Calculated properties

| crystal | space group | system | theory | energy of formation [eV/atom] | experiment |
|---|---|---|---|---|---|
| hollandite Ru4KO8 | - | - | r²SCAN | -1.3 | - |
| MgLi4P2 | R3m, #160 | - | LAK | -0.8 | - |
| Ta3NaBS4 | Pm, #6 | spin polarisation off | r²SCAN | -1.2 | - |
| MgSiO3 post-perovskite | Cmcm, #63 | - | HSE06 | -2.7 | MgSiO3 (enstatite, Pbca): formation enthalpy -1546.8 kJ/mol (298 K) |
| La12Ni3Zn4 | R3 | - | r2SCAN+rVV10 | -0.2 | - |
| PaUTiO6 | Pc | - | r²SCAN | -3.6 | - |
| TlF | Cmcm | - | r2SCAN+rVV10 | -1.9 | TlF (Pbcm): formation enthalpy -324.7 kJ/mol (298 K) |
| Ac3NS3 | C2/m, #12 | - | r²SCAN | -2.2 | - |
| CoCu3O4 | Pmma, #51 | - | r2SCAN+U | -0.9 | - |
| NdMgPt | P-62m | - | r²SCAN | -1.0 | - |
| MnHfP | P-62m, #189 | - | PBEsol | -1.1 | - |
| ZnNa2Cl4 | Pnma, #62 | - | r2SCAN+rVV10 | -1.8 | - |
| Ga3CuLa2 | P6/mmm, #191 | - | r2SCAN+rVV10 | -0.6 | - |
| CrMnGaC | P63mc | - | r²SCAN | -0.1 | - |
| IrSiO4 | P-42_1m, #113 | - | PBE | -1.6 | - |
| BaMg2P2 | I4/mmm | - | HSEsol | -1.0 | - |
| TiLi5P3 | Imm2, #44 | - | r²SCAN | -0.9 | - |
| SnGeS2 | P2_1/c, #14 | - | r2SCAN+rVV10 | -0.4 | - |
| AgAuF6 | P42/mcm | - | PBE | -1.0 | - |
| CsFeF4 | P4/mmm | - | PBE | -2.5 | - |
| Cr3In4MnO14 | R-3, #148 | - | r2SCAN+U | -1.9 | - |
| CrPdKF6 | R3, #146 | - | r²SCAN | -2.5 | - |
| HoTeF | P-3m1, #164 | - | r2SCAN+rVV10 | -2.5 | - |
| CrFeAgF7 | Cc, #9 | - | r2SCAN+U | -2.5 | - |